First-principles data

A15 Mo3Si (Pm-3n) by r²SCAN+rVV10 → theoretical density 9.06 g/cm^3, signed distance to the hull of all other phases (positive above) -64 meV/atom, cohesive energy of the solid 6.04 eV per atom, DOS at the Fermi level 0.43 per eV per atom; vs measured: density = 8.9 g/cm³ (A15)
AlCdSbSe (R3m) by r²SCAN+rVV10 → theoretical density 4.93 g/cm^3, signed distance to the hull of all other phases (positive above) -15 meV/atom, cohesive energy of the solid 3.16 eV per atom